DFT results

At the DD-RSH-CAM level, carbon at an interstitial site (C_i) in GaAlSb2 [P-4m2, No. 115] (an ordered alloy) (remark: a lower state may be missing; spin-orbit coupling matters here, and is left out; this method missed its lab check) shows a (+/0) defect level above the top of the valence band of 0.15 eV and a donor ionization energy (+/0) of 1.01 eV.
At the RPBE + harmonic transition-state theory on rescaled r2SCAN geometries and vibrations level, He migration by the interstitial mechanism in W [Pm-3n] (under 1 bar of He, as if the solution stayed dilute and no compound formed) (remark: not checked against measurements; rough, as the barrier is comparable to kT) shows a common logarithm of the permeability coefficient in atoms per metre per second at 100 °C of -64.1, a common logarithm of the permeability coefficient in atoms per metre per second at 400 °C of -28.4 and a common logarithm of the permeability coefficient in atoms per metre per second at 800 °C of -11.8.